Simulation summary

Compound  Space group  Method  Result
Pa2SCl8  C2/m  r²SCAN+rVV10  hole effective mass along the a axis 1.6 mₑ; m*h,b 3.0 mₑ
B2 ScIr  Pm-3m  r²SCAN  interband part of Im ε(ω) at a photon energy of 3 eV 6.2; interband part of Im ε(ω) at a photon energy of 5 eV 21